| Formula | Space group | Functional | Result |
|---|---|---|---|
| Y4ZnAl3 | P4/mmm | r2SCAN | interband ε2 (3 eV) 16; interband ε2 (5 eV) 4.4 |
| orthorhombic Cd1 Ga1 Rb2 Sb2 | Ibam, #72 | r2SCAN+rVV10 | interband ε2 (3 eV) 9.1; interband ε2 (5 eV) 7.7 |
| orthorhombic As1 N1 V3 | Cmcm, #63 | r2SCAN | interband ε2 (3 eV) 15; interband ε2 (5 eV) 10 |
| monoclinic Ga6 In2 Zn1 | P2/m, #10 | r2SCAN | interband ε2 (0.5 eV) 205; interband ε2 (0.75 eV) 120; interband ε2 (1 eV) 74; interband ε2 (1.25 eV) 55; interband ε2 (1.5 eV) 45; interband ε2 (2 eV) 26 |
| orthorhombic As3 S1 Sc4 | Cmmm, #65 | r2SCAN | interband ε2 (3 eV) 10; interband ε2 (5 eV) 9.0 |
| orthorhombic Co3 Fe1 | Imma, #74 | r2SCAN | interband ε2 (0.5 eV) 54; interband ε2 (0.75 eV) 30; interband ε2 (1 eV) 16; interband ε2 (1.25 eV) 12; interband ε2 (1.5 eV) 11; interband ε2 (2 eV) 15 |
| tetragonal Hf1 In1 Pt4 Zn2 | P4/mmm, #123 | r2SCAN | interband ε2 (3 eV) 14; interband ε2 (5 eV) 8.2 |
| Ti3V | Fm-3m | r2SCAN | interband ε2 (3 eV) 18; interband ε2 (5 eV) 6.6 |
| rhombohedral N1 Sc2 Sn1 | R-3m, #166 | r2SCAN | interband ε2 (3 eV) 11; interband ε2 (5 eV) 7.4 |
| hexagonal Cr3 Nb2 Si1 | P63/mmc, #194 | r2SCAN | interband ε2 (3 eV) 22; interband ε2 (5 eV) 12 |
| tetragonal Ba1 La1 Mn2 O5 | P4/mmm, #123 | r2SCAN+U | interband ε2 (3 eV) 1.0; interband ε2 (5 eV) 1.2 |
| orthorhombic Ga1 Ge1 Nb1 | Cmcm, #63 | r2SCAN | interband ε2 (3 eV) 19; interband ε2 (5 eV) 18 |